[Cu(NO3)3]²⁻ dianion in the aqueous phase, distorted trigonal planar, singlet, ligand bound by 3 O; ligand, in any protonation state: nitrate; ωB97M-V/SMD//B3LYP-D4 with no outer waters; net atomic charge of copper from intrinsic atomic orbitals 0.73 e; ⟨q_IAO(NO3)⟩ per ligand -0.91 e
[Cu(C2H4NO2)(H2O)] dissolved in water, distorted T-shaped, singlet, ligand bound by 1 O on N and 1 carbonyl O, protonated at amide N; ligand, in any protonation state: acetohydroxamate; ωB97M-V/SMD//B3LYP-D4 with no outer waters; net atomic charge of copper from intrinsic atomic orbitals 0.72 e; intrinsic atomic orbital charge on the acetohydroxamate ligand -0.82 e; IAO charge on the water ligand 0.10 e; IAO charge on the most positive H 0.442 e
aqueous [CuF4(H2O)2]⁻, octahedral, triplet; ωB97M-V/SMD//B3LYP-D4 with no outer waters; net atomic charge of copper from intrinsic atomic orbitals 1.85 e; mean IAO charge of the coordinated fluorine atoms -0.76 e; average net charge per water ligand from IAO population analysis 0.10 e; IAO charge on the most positive H 0.434 e; Cu atomic spin density 1.17
[Cu(H2P2O7)(H2O)2]⁻(aq), distorted T-shaped, singlet, ligand bound by 1 phosphoryl O, protonated at phosphoryl O ×2; ligand, in any protonation state: pyrophosphate; ωB97M-V/SMD//B3LYP-D4 with no outer waters; net atomic charge of copper from intrinsic atomic orbitals 0.73 e; sum of IAO partial charges over the atoms of the H2P2O7 ligand -1.78 e; average net charge per water ligand from IAO population analysis 0.03 e; IAO charge on the most positive H 0.440 e